Simulation summary

NbO2(101) [I4_1/a]/CdSe(11-20) [P6_3mc] interface by r2SCAN+rVV10 with HSE06 band edges → valence-band edge of the film above that of the substrate 1.04 eV, conduction-band edge of the film above that of the substrate 1.10 eV
SrMoO4(001) [I4_1/a]/As2Te3(001) [C2/m] interface by r2SCAN+rVV10 with HSE06 band edges → valence-band edge of the film above that of the substrate -3.29 eV, conduction-band edge of the film above that of the substrate 1.23 eV
Fm-3m RbBr(100) on Fm-3m SrO(100) by r2SCAN+rVV10 with HSE06 band edges → valence-band edge of the film above that of the substrate -1.84 eV, conduction-band edge of the film above that of the substrate -1.26 eV
RuSb2(010) [Pnnm]/YCuS2(100) [Pnma] interface by r2SCAN+rVV10 with HSE06 band edges → valence-band edge of the film above that of the substrate 1.14 eV, conduction-band edge of the film above that of the substrate -0.986 eV
RbTbSe2(10-14) [R-3m]/CdSnAs2(110) [I-42d] interface by r2SCAN+rVV10 with HSE06 band edges (remark: 4f levels left out) → valence-band edge of the film above that of the substrate -0.705 eV, conduction-band edge of the film above that of the substrate 1.64 eV
ZnGa2O4(111) [Fd-3m]/ZnO(11-20) [P6_3mc] interface by r2SCAN+rVV10 with HSE06 band edges → valence-band edge of the film above that of the substrate -0.258 eV, conduction-band edge of the film above that of the substrate 1.64 eV
R-3m BaTiF6(11-20) on R-3c Al2O3(0001) by r2SCAN+rVV10 with HSE06 band edges → valence-band edge of the film above that of the substrate -2.09 eV, conduction-band edge of the film above that of the substrate -3.65 eV
MoS2(0001) [R3m]/SrCuAs(0001) [P6_3/mmc] interface by r2SCAN+rVV10 with HSE06 band edges → valence-band edge of the film above that of the substrate -1.19 eV, conduction-band edge of the film above that of the substrate -0.308 eV